Computed values

## Cl2 on the 2×1 reconstructed Ge(100) surface terminated by one Cl per dimer atom, coverage 0.78 × 10¹⁴ cm⁻², molecular state
ωB97M-V//r²SCAN+rVV10 results
remark: not checked against measurements; at best metastable, as a reacted form is lower in r2SCAN+rVV10
adsorption energy, defined as E(adsorbate/surface) − E(surface) − E(free adsorbate): -0.18 eV

## Co(CO)4 adsorbate on the Si termination of CoSi2(111) with an existing CO adlayer (3.6 CO nm⁻²), 1.12 nm² surface supercell
rev-vdW-DF2 results
remark: this method missed its lab check on clean surfaces
energy of adsorption (negative = exothermic): -1.73 eV
change in E_ads with respect to the pristine surface (positive = less strongly bound): 0.16 eV

## acetic acid adsorbed on α-cristobalite SiO2(101) with 4.9 F per nm², coverage 0.61 × 10¹⁴ cm⁻², molecular state
ωB97M-V//r²SCAN+rVV10 results
remark: not checked against measurements
adsorption energy, defined as E(adsorbate/surface) − E(surface) − E(free adsorbate): -0.55 eV

## AlH3(N(CH3)3) adsorbed on Al/Ni-terminated NiAl(110) precovered with 1.2 acac per nm², 1.64 nm² cell, acac: acetylacetonate
r²SCAN+rVV10//rev-vdW-DF2 results
remark: the same calculation in rev-vdW-DF2 missed its lab check on clean surfaces
energy of adsorption (negative = exothermic): -2.20 eV

## SiH3(NEt2) adsorbed on bare anatase TiO2(101), coverage 0.86 × 10¹⁴ cm⁻², molecular state
r²SCAN+rVV10 results
remark: not checked against measurements
adsorption energy, defined as E(adsorbate/surface) − E(surface) − E(free adsorbate): -1.03 eV

## SiMe3(NMe2) adsorbed on hydroxylated β-Ga2O3(010), with 5.8 terminal OH and 5.8 bridging OH per nm², coverage 0.73 per nm², intact
r²SCAN+rVV10 results
remark: not checked against measurements
adsorption energy, defined as E(adsorbate/surface) − E(surface) − E(free adsorbate): -0.95 eV

## atomic Cl adsorbed on AlN(0001), with three F for every four top Al atoms, surface coverage 1.00 /nm²
RPBE-D3//r²SCAN+rVV10 results
remark: not checked against measurements; the slab has an unscreened polarization field; a bond of the surface opens
adsorption energy, defined as E(adsorbate/surface) − E(surface) − E(free adsorbate): -1.35 eV
E(adsorbate/surface) − E(surface) − ½E(Cl2): -0.06 eV

## SiMe3(OH) adsorbed on bare NiSi(010), in the setting Pnma, whose b is the shortest axis, coverage 0.89 × 10¹⁴ cm⁻², molecular state
r²SCAN+rVV10 results
remark: not checked against measurements; the thin slab distorts; the surface is metastable, as it has a lower form
adsorption energy, defined as E(adsorbate/surface) − E(surface) − E(free adsorbate): -1.35 eV

## SF4 on the fully Si–H terminated Si(111) surface, coverage 0.87 × 10¹⁴ cm⁻², molecular state
HSE06-D3//r²SCAN+rVV10 results
remark: not checked against measurements
adsorption energy, defined as E(adsorbate/surface) − E(surface) − E(free adsorbate): -0.22 eV

## atomic N adsorbed on a free monolayer of MoS2, with one top S in 16 missing, surface coverage 0.72 /nm²
rev-vdW-DF2//r²SCAN+rVV10 results
remark: not checked against measurements
adsorption energy, defined as E(adsorbate/surface) − E(surface) − E(free adsorbate): -6.19 eV
E(adsorbate/surface) − E(surface) − ½E(N2): -1.03 eV

## HCl adsorbed on Si0.5Ge0.5(100), with OH on each dimer's Si and H on its Ge, on alternate sides of the row, coverage 0.82 per nm², intact
RPA@PBEsol//r²SCAN+rVV10 results
remark: not checked against measurements; one random arrangement of the alloy
adsorption energy, defined as E(adsorbate/surface) − E(surface) − E(free adsorbate): -0.36 eV

## RhCl(CO)2 adsorbed on Rh(111) with an O precoverage of 9.9 nm⁻², 1.01 nm² surface supercell
r²SCAN+rVV10//rev-vdW-DF2 results
remark: the same calculation in rev-vdW-DF2 missed its lab check on clean surfaces; the layer rearranges into a higher form than its reference, and a lower one may exist; the search may have missed a lower arrangement of the layer; the slab's lower magnetic state isn't used
energy of adsorption (negative = exothermic): -2.37 eV
change in E_ads with respect to the pristine surface (positive = less strongly bound): 1.77 eV

## CH3OH* on ScSi(010) (Sc/Si termination, cell with c < a < b)
RPBE//rev-vdW-DF2 results
remark: the same calculation in rev-vdW-DF2 missed its lab check; the program warned about an electronic state
energy of adsorption (negative = exothermic): -0.49 eV
E_f [CH4(g)/H2O(g)/H2(g) reference]: 0.80 eV

## HfF4 on 4H-polytype SiC(0001) whose top Si atoms each carry one OH, coverage 1.02 × 10¹⁴ cm⁻², molecular state
r²SCAN+rVV10 results
remark: not checked against measurements; an idealized termination
adsorption energy, defined as E(adsorbate/surface) − E(surface) − E(free adsorbate): -1.87 eV

## H2O adsorbed on Ru/Si-terminated CsCl-type RuSi(110)
RPBE//rev-vdW-DF2 results
remark: the same calculation in rev-vdW-DF2 missed its lab check
energy of adsorption (negative = exothermic): -0.06 eV

## Si(nPr)(OMe)3 adsorbed on W(110), with half a layer of O in threefold hollows (2×1), coverage 0.59 × 10¹⁴ cm⁻², molecular state
rev-vdW-DF2 results
remark: not checked against measurements
adsorption energy, defined as E(adsorbate/surface) − E(surface) − E(free adsorbate): -1.34 eV